| Crystal | System | Theory | Remark | ⁷¹Ga NMR quadrupolar coupling parameter C_Q [MHz] |
|---|---|---|---|---|
| amorphous InGaZnO4 of low density (5.24 g/cm³) | Ga atom (bonded to 4 O; 3.90 Å from the defect) at an O vacancy (charge +2; the missing O was bonded to 2 In and 1 Zn; nearest metals In at 2.0 Å, In at 2.1 Å, Zn at 2.3 Å, Ga at 3.1 Å and Zn at 3.2 Å) | HSE06 on r2SCAN geometries | such values missed their lab check; a learned potential made the glass; includes a lasting rearrangement of the glass | 25.5 |